First-principles data

the rhombohedral ordered Cd0.5Zn0.5Se (11-20) surface in R3m, No. 160 (8.3 Å film) was studied in HSE06@PBE, where its electron affinity χ equals 3.85 eV.
Within HSE06@PBE, the tetragonal CsTlClI (1 1 0) surface in P4mm, No. 99 (14.1 Å film) is found to have an electron affinity χ of 1.82 eV.